First-principles data

Within DFT-LDA, a (001) surface slab of Au2Nb3 (about 8 Å thick, with mercury in place of the outermost gold) is found to have an electron work function of 4.89 eV.
Within GGA-PBEsol, a (100) surface slab of Ti2BC (slab thickness of about 9 Å, indexed in the ordered cell, Ti atoms nearest the surface replaced with Zr) is found to have an electron work function of 3.13 eV.
CrB-type SrSi(001) surface (space group Cmcm) (6.1 Å thick film) was studied in GGA-PBE, where its electron work function equals 3.01 eV.
Within GGA-PBEsol, the (11-20) surface of TiMoAlC (space group P-3m1) (4.5 Å film) is found to have an electron work function of 3.87 eV.
Within DFT-LDA, layered TiLiO2(11-20) surface (5.8 Å thick film) is found to have an electron work function of 3.06 eV.
Within revPBE, hexagonal ordered Hf0.5Zr0.5N(11-20) surface (space group P-6m2) (7.9 Å thick film) is found to have an electron work function of 3.14 eV.
orthorhombic GaAu(001) surface (space group Pnma) (6.5 Å thick film) was studied in GGA-PBE, where its electron work function equals 4.03 eV.
Within GGA-PBE, cubic AlNiMnSi(110) surface (space group F-43m) (8.0 Å thick film) is found to have an electron work function of 4.59 eV.